First-principles data

1. TaIrSi2 (Pmn21), -1.5% biaxial strain in the (001) plane: PET-OMat-S (machine-learned potential) E_strained − E_unstrained 7.015 meV per atom, average in-plane stress (tensile positive) -5.262 GPa
2. SnGe4Si (No. 44), -1% (001) biaxial strain: DFT-PBEsol (remark: doubtful) E_strained − E_unstrained 1.836 meV per atom
3. Mg4Zn3O7 (R-3m), -1.2% biaxial strain in the (0001) plane: MACE-MPA-0 (machine-learned potential) E_strained − E_unstrained 3.153 meV per atom, average in-plane stress (tensile positive) -4.321 GPa
4. Na2Mg2CS (P4mm), -1.5% biaxial strain in the (001) plane: SevenNet-l3i5 (machine-learned potential) E_strained − E_unstrained 2.301 meV per atom, average in-plane stress (tensile positive) -1.446 GPa
5. tantalum lead selenide (TaPbSe2) (No. 187), uniaxial strain ∥ [11-20]: -3%: PET-MAD-S 1.6 (machine-learned potential) E_strained − E_unstrained 7.229 meV per atom, uniaxial stress (+ tensile, − compressive) -3.181 GPa
6. Sr2BN2Br (R-3m), -3% biaxial strain in the (0001) plane: revPBE+D3(BJ) E_strained − E_unstrained 11.55 meV per atom, average in-plane stress (tensile positive) -2.968 GPa
7. copper(I) oxide (No. 224), +3% uniaxial deformation along [111], cell otherwise fixed: PET-OMat-S (machine-learned potential) E_strained − E_unstrained 3.529 meV per atom, uniaxial stress (+ tensile, − compressive) 2.738 GPa
8. SnHfZnMgO6 (No. 146), uniaxial strain ∥ [0001]: -1.2%: DFT-PBEsol E_strained − E_unstrained 1.105 meV per atom, uniaxial stress (+ tensile, − compressive) -2.368 GPa